Computed values

According to r2SCAN meta-GGA, Hf2Zr2N3 (space group No. 139) has a formation energy of -1.7 eV per atom.
At the PET-OMat-S (machine-learned potential) level, Sn3GeSi6 (space group R3m) shows a formation energy of 0.1 eV per atom.
At the r²SCAN+rVV10 level, BiInSb2Te6 (space group Cm) (remark: doubtful: it includes the strain energy of another functional's geometry) shows a formation energy of -0.2 eV per atom.
At the vdW-DF-cx level, TaNbRuN3 (space group No. 38) (remark: doubtful: it includes the strain energy of another functional's geometry) shows a formation energy of -0.9 eV per atom.
According to HSE06 hybrid DFT, Mn2IrSn (space group F-43m) (remark: not the ground state) has a formation energy of -0.3 eV per atom.
At the r2SCAN meta-GGA level, V4Si3Ge (space group R3) shows a formation energy of -0.4 eV per atom.
According to r²SCAN+rVV10, MgHfIrZn (space group No. 216) has a formation energy of -0.6 eV per atom.
At the PET-MAD-S 1.6 (machine-learned potential) level, TaP4 (space group No. 15) shows a formation energy of -0.4 eV per atom.
According to rVV10, ZrV2S2Se4 (space group No. 5) has a formation energy of -0.9 eV per atom.
At the r²SCAN+D3(BJ) level, LaThSe4Cl4 (space group No. 5) shows a formation energy of -1.9 eV per atom.
According to DFT (PBEsol), VMo2S4 (space group No. 12) (remark: not the ground state) has a formation energy of -0.9 eV per atom.
At the r²SCAN+SOC level, Rh5Ge3 (space group Cmmm) shows a formation energy of -0.4 eV per atom.
At the DFT (PBEsol) level, Na2LiRhH6 (space group No. 164) shows a formation energy of -0.4 eV per atom.
According to r2SCAN meta-GGA, LaScSb (space group No. 139) has a formation energy of -1.0 eV per atom.
According to r2SCAN meta-GGA, ZrSn7O16 (space group No. 1) has a formation energy of -2.0 eV per atom.
At the PET-OMat-S (machine-learned potential) level, BaAuInGe2 (space group I-4m2) shows a formation energy of -0.4 eV per atom.